{"formula": "frankdicksonite (BaF₂)", "case": "started as fluorite", "xc": "PBEsol", "energy of formation [eV/atom]": -3.91, "experiment": "formation enthalpy = -1209 kJ/mol (298 K)"}
{"formula": "NaCl₂", "sg": "I4/mmm, tetragonal", "xc": "r2SCAN", "density [g/cm³]": 1.906, "mean distance to the nearest neighbour [Å]": 2.523, "lattice constant a [Å]": 3.909, "lattice constant c [Å]": 21.41, "mean distance from the Na site to its 9 nearest neighbours [Å]": 3.281}